First-principles data

compound	symmetry	system	functional	result
HgW$_{8}$	I4/mmm, #139	+3.6% uniaxial strain along [001]	r²SCAN	mean density of states in a window of roughly ±0.2 eV centred on E$_{F}$ 0.713 states/eV per atom; ΔE vs. the undeformed cell 20.00 meV per atom; axial stress under uniaxial loading (tensile positive) 10.63 GPa
Z-phase CrNTa	-	-	SCAN	mean density of states in a window of roughly ±0.2 eV centred on E$_{F}$ 0.329 states/eV per atom